Q: What does rev-vdW-DF2 give for the reaction Si(CH3)3(N(C(CH3)(NCH3))(CH3))* → Me-amd* + Si(CH3)3* on Ir(111) (Me-amd: N,N'-dimethylacetamidinate)?
A: The d(N–Si) at the transition state for the bond being cleaved is 2.21 Å, the imaginary frequency of the transition state (magnitude, rigid slab) is 155 cm^-1, the total net Bader charge of the adsorbed species in the TS geometry is 0.16 e and the E$_{ZPE}$(TS) − E$_{ZPE}$(IS) is -0.01 eV.

Task: estimate the rev-vdW-DF2 result for the elementary step SiH$_2$N(C(CH$_3$)(NCH$_3$))(CH$_3$)* → SiH$_2$* + Me-amd* on the (111) surface of copper (Me-amd: N,N'-dimethylacetamidinate).
Answer: d(N–Si) at the transition state for the bond being cleaved 2.75 Å, imaginary frequency of the transition state (magnitude, rigid slab) 132 cm^-1, total net Bader charge of the adsorbed species in the TS geometry -0.30 e and E$_{ZPE}$(TS) − E$_{ZPE}$(IS) -0.06 eV

Task: estimate the rev-vdW-DF2 result for the reaction SiN(CH3)2* → N(CH3)2* + Si* on Si-terminated hexagonal MoSi2(10-11).
Answer: d(N–Si) at the transition state for the bond being cleaved 2.47 Å, imaginary frequency of the transition state (magnitude, rigid slab) 87 cm^-1, total net Bader charge of the adsorbed species in the TS geometry -0.50 e and E$_{ZPE}$(TS) − E$_{ZPE}$(IS) -0.02 eV

Q: What does rev-vdW-DF2 give for SiCl$_2$N(CH$_3$)$_2$* dissociation to N(CH$_3$)$_2$* + SiCl$_2$* on Si-terminated TiSi$_2$ (C54) (111)?
A: The d(N–Si) at the transition state for the bond being cleaved is 3.00 Å, the imaginary frequency of the transition state (magnitude, rigid slab) is 127 cm^-1, the total net Bader charge of the adsorbed species in the TS geometry is -0.90 e and the E$_{ZPE}$(TS) − E$_{ZPE}$(IS) is -0.06 eV.

Q: What does rev-vdW-DF2 give for SiN* → N* + Si* on Ni/Si-terminated NiSi(111)?
A: The d(N–Si) at the transition state for the bond being cleaved is 2.49 Å, the imaginary frequency of the transition state (magnitude, rigid slab) is 293 cm^-1, the total net Bader charge of the adsorbed species in the TS geometry is -1.75 e and the E$_{ZPE}$(TS) − E$_{ZPE}$(IS) is -0.03 eV.

Q: What does rev-vdW-DF2 give for the reaction SiCl3N(CH3)2* → N(CH3)2* + SiCl3* on Si-terminated PtSi(011) (axes b < a < c)?
A: The d(N–Si) at the transition state for the bond being cleaved is 1.98 Å, the imaginary frequency of the transition state (magnitude, rigid slab) is 80 cm^-1, the total net Bader charge of the adsorbed species in the TS geometry is -0.34 e and the E$_{ZPE}$(TS) − E$_{ZPE}$(IS) is -0.02 eV.

Task: estimate the rev-vdW-DF2 result for the reaction SiClN(CH3)2* → N(CH3)2* + SiCl* on Si-terminated ZrSi2(021) (axes c < a < b).
Answer: d(N–Si) at the transition state for the bond being cleaved 2.61 Å, imaginary frequency of the transition state (magnitude, rigid slab) 189 cm^-1, total net Bader charge of the adsorbed species in the TS geometry -0.76 e and E$_{ZPE}$(TS) − E$_{ZPE}$(IS) -0.05 eV

Q: What does rev-vdW-DF2 give for the reaction Si(CH3)3(N(C(CH3)(NCH3))(CH3))* → Me-amd* + Si(CH3)3* on Ru(0001) (Me-amd: N,N'-dimethylacetamidinate)?
A: The d(N–Si) at the transition state for the bond being cleaved is 2.02 Å, the imaginary frequency of the transition state (magnitude, rigid slab) is 72 cm^-1, the total net Bader charge of the adsorbed species in the TS geometry is -0.37 e and the E$_{ZPE}$(TS) − E$_{ZPE}$(IS) is -0.05 eV.

Q: What does rev-vdW-DF2 give for the reaction SiCl2N(C(CH3)(NCH(CH3)2))(CH(CH3)2)* → iPr-amd* + SiCl2* on Co/Si-terminated CoSi2(110) (iPr-amd: N,N'-diisopropylacetamidinate)?
A: The d(N–Si) at the transition state for the bond being cleaved is 2.44 Å, the imaginary frequency of the transition state (magnitude, rigid slab) is 135 cm^-1, the total net Bader charge of the adsorbed species in the TS geometry is -0.41 e and the E$_{ZPE}$(TS) − E$_{ZPE}$(IS) is -0.04 eV.

Q: What does rev-vdW-DF2 give for the surface reaction SiH$_3$N(CH$_3$)$_2$_ads → N(CH$_3$)$_2$_ads + SiH$_3$_ads on tetragonal WSi$_2$(112), Si termination?
A: The d(N–Si) at the transition state for the bond being cleaved is 2.19 Å, the imaginary frequency of the transition state (magnitude, rigid slab) is 24 cm^-1, the total net Bader charge of the adsorbed species in the TS geometry is -0.45 e and the E$_{ZPE}$(TS) − E$_{ZPE}$(IS) is -0.05 eV.

Task: estimate the rev-vdW-DF2 result for the surface reaction SiH$_2$N(C(CH$_3$)(NCH$_3$))(CH$_3$)(ads) → Me-amd(ads) + SiH$_2$(ads) on CoSi(100) (Co/Si termination) (Me-amd: N,N'-dimethylacetamidinate).
Answer: d(N–Si) at the transition state for the bond being cleaved 2.44 Å, imaginary frequency of the transition state (magnitude, rigid slab) 103 cm^-1, total net Bader charge of the adsorbed species in the TS geometry -0.36 e and E$_{ZPE}$(TS) − E$_{ZPE}$(IS) -0.03 eV

Task: estimate the rev-vdW-DF2 result for the bond scission of adsorbed SiI$_2$N(CH$_3$)$_2$ that gives N(CH$_3$)$_2$* and SiI$_2$* on the Si-terminated (10$\bar{1}$2) surface of NbSi$_2$.
Answer: d(N–Si) at the transition state for the bond being cleaved 2.74 Å, imaginary frequency of the transition state (magnitude, rigid slab) 136 cm^-1, total net Bader charge of the adsorbed species in the TS geometry -0.89 e and E$_{ZPE}$(TS) − E$_{ZPE}$(IS) -0.04 eV

Task: estimate the rev-vdW-DF2 result for the reaction SiCl$_2$N(CH$_3$)$_2$* → N(CH$_3$)$_2$* + SiCl$_2$* on Ru/Si-terminated CsCl-type RuSi(110).
Answer: d(N–Si) at the transition state for the bond being cleaved 2.79 Å, imaginary frequency of the transition state (magnitude, rigid slab) 175 cm^-1, total net Bader charge of the adsorbed species in the TS geometry -0.50 e and E$_{ZPE}$(TS) − E$_{ZPE}$(IS) -0.07 eV